According to r2SCAN+SOC, AuAgIn3Sn (Pmm2) (at 3 GPa) has a calculated electronic band gap of 0.0 eV.
According to DFT-HSE06, orthorhombic Al4GeSiO10 (Amm2) has a calculated electronic band gap of 6.4 eV.
At the DFT-HSE06 level, hexagonal CoGe2Al6 (P-62m) shows a calculated electronic band gap of 0.0 eV.
According to DFT-HSE06, tetragonal lanthanum rhodium arsenide (LaRhAs) (I4_1md) (under biaxial strain of -2.25% in the (001) plane) has a calculated electronic band gap of 0.0 eV.